We ran PBEsol on r2SCAN geometries on interstitially incorporated Au in amorphous HfSiO4 (charge state +1, E_F at midgap, averaged over the lowest-energy site of each cell) (remark: not checked against measurements; a learned potential made the glass) and found that its heat of solution relative to bulk Au is 1.85 eV and its solution energy (atomic Au reference) is -1.88 eV. When the reaction AlMe3 → AlMe2* + Me* (dissociative adsorption) on unpassivated Pt(111) surface (1.07 nm² surface cell) is calculated with r2SCAN+rVV10 (remark: not checked against measurements; its electronic state is in doubt; other bonds change too), the energy change on going from the separated reactants to the product is -3.80 eV. When the nearest metal to an H on metal at interstitial H (charge -1) in a-In–Ga–Zn–O with cation ratio In:Ga:Zn = 5:1:6 is calculated with HSE06 ΔSCF on r2SCAN geometries (remark: not checked against measurements; a learned potential made the glass; some sites include a lasting rearrangement of the glass; most sites probably have a lower form), the In 3d XPS BE shift variability between sites where the probed atom is In (1 SD, n = 9) is 0.23 eV and the Zn 2p XPS BE shift variability between sites where the probed atom is Zn (1 SD, n = 18) is 0.25 eV. We ran r2SCAN+rVV10 on one F atom on free-standing monolayer h-BN with a four-atom hole (one N and its three neighbours) (at the saddle point for passage through the sheet) (remark: bonds of the sheet break open) and found that its distance from the midplane of the sheet is 0.01 Å, its Bader effective charge of F is -0.84 e, its magnetic moment on F within the projector augmented-wave sphere is 0.00 Bohr magnetons, its nearest-neighbor distance from guest F to sheet B is 1.32 Å, its max. atomic displacement (sheet) is 1.20 Å and its substrate deformation energy is 3.44 eV. When a vacancy on the Ga site near the interface of HfO2 and GaAs (110) (1.1 Å into the GaAs from interface 2, the lower (110) face of GaAs against HfO2, at a site bonded to 3 As + 1 O, Fermi level at the VBM of GaAs, against α-Ga) is calculated with r2SCAN (remark: one site in one model; includes a wider rearrangement of the stack; not converged with the cell's size; not checked against measurements), the formation energy of the defect with charge q = -2 is 3.56 eV and the formation energy of the defect with charge q = -3 is 3.71 eV. We ran harmonic transition-state theory on optB88-vdW//rev-vdW-DF2 on the HF* → F* + H* elementary step on the (112) facet of tetragonal WSi2 (Si termination, 16.9 F/nm² precoverage) (surface cell area 1.24 nm²) (remark: the same calculation in rev-vdW-DF2 missed its lab check on clean surfaces' barriers; the surface itself rearranges; the layer has a lower arrangement that the search missed; may include a further rebuilding of the surface) and found that its decadic logarithm of the forward rate coefficient in s⁻¹ at 200 °C is 1.7, its decadic logarithm of the forward rate coefficient in s⁻¹ at 300 °C is 3.3 and its decadic logarithm of the forward rate coefficient in s⁻¹ at 400 °C is 4.4. We ran HSE06 on Ga on La's site in hexagonal La2O3 [P-3m1] (remark: r2SCAN misplaces the host's 4f levels; the carriers may be the host's own; a charge may not be stable; the host's gap may be too narrow) and found that its E(2+/3+) - E_VBM is 0.48 eV, its E_CBM - E(2+/3+) is 4.75 eV, its E(0/2+) - E_VBM is 1.09 eV and its E_CBM - E(0/2+) is 4.14 eV. When an O atom (bonded to 3 Ga; 3.14 Å from the defect) at interstitial H (charge -1; as a hydroxyl; nearest metals Ga at 2.2 Å, Ga at 2.3 Å, Ga at 2.3 Å, Ga at 2.6 Å and Ga at 2.7 Å) in indium gallium oxide (amorphous, 1 In per 5 Ga) is calculated with r2SCAN (remark: such values missed their lab check; a learned potential made the glass; metals trap two of the electrons, and in HSE06 such forms are almost never as stable as charge +1; includes a lasting rearrangement of the glass), the C_Q (e²qQ/h) of ¹⁷O is 5.64 MHz and the EFG asymmetry parameter η is 0.19. When an N atom (in C9H17N2Zr; bonded to 2 C and Zr, and to Ga of the surface) of the adsorbed product of the step O-H* + ZrCp(NMe2)3 → O-Zr(C5H5)(NMe2)2* + HNMe2 on hydroxylated β-Ga2O3(010), with 5.8 terminal OH and 5.8 bridging OH per nm² (coverage 0.73 per nm²) is calculated with PBEsol ΔSCF on r2SCAN+rVV10 geometries (remark: its lab check passed, but had no case like this; the product may have lower forms), the N 1s core ionization energy (relative to the vacuum level of the surface with no adsorbate, calibrated using one experimental peak) is 403.00 eV. When a surface Ru atom (bonded to H and 9 Ru; 1.2 Å below the adsorbate-free surface's top heavy atom) beside intact adsorbed SiH2(NHtBu)2 on Ru(0001), with a quarter layer of O in hcp hollows (2×2) (coverage 0.57 per nm²) is calculated with r2SCAN on r2SCAN+rVV10 geometries (remark: at best metastable, as a reacted form is lower), the Ru Bader charge (ground state) is 0.01 e and the Bader charge on Ru in the core-hole state, including the charge of the hole is -0.28 e. We ran PBEsol at r2SCAN's lattice on N_Te in zinc telluride [F-43m] (charge -1, Td symmetry, local vibrational mode: the highest of 2, 3-fold degenerate) and found that its harmonic mode frequency ω (64-site supercell, Brillouin zone sampled at one point) is 497 1/cm. We ran r2SCAN + Landauer transport on B at the Σ13 (320)[001] symmetric tilt grain boundary in fcc Cu (interstitial, 4.34 solute atoms per nm²) (remark: this method missed its lab check on pure metals' clean boundaries; may not be converged) and found that its excess specific resistance relative to the clean boundary is 0.206 fΩ m², its resistance-area product is 0.324 fΩ m², its mean electron reflection probability is 27.4 % and its Landauer conductance divided by cross-sectional area is 0.8458 ×10¹⁵ S/m².